First-principles data

compound; space group; method; mean energy of a set of vacancies [eV]
Co₅Al₃; Cmmm; r²SCAN; 1.39
Fe₂Ni₅Ga; Cmmm; r²SCAN; 1.21
Ti₃SiC₂ (titanium silicon carbide); P6₃/mmc; r²SCAN; 2.91
C14 SrMg₂; -; r²SCAN; 1.14
Ni₅Ge₃; C2/c; r²SCAN; 0.62
Ru₃Os; P6₃/mmc; r²SCAN; 2.95
Zr₄FeCo; I422; r²SCAN; 2.43
Ni₉InSb₂; Cmcm; r²SCAN; 0.73
WSi; P4/nmm; r²SCAN; 2.96
Fe₁₃Si₃; Pm3̄m; r²SCAN; 1.19
CaCu₂Si; P6₃/mmc; r²SCAN; 1.11
TaRu₃; P6̄m2; r²SCAN; 1.09
Ti6Zn7; R-3m; r²SCAN; 1.75
Zr₅MnSb₂; I4/mcm; r²SCAN; 1.63
V₆Si₅; Ibam; r²SCAN; 1.81
Co₃Ga; P6₃/mmc; r²SCAN; 1.02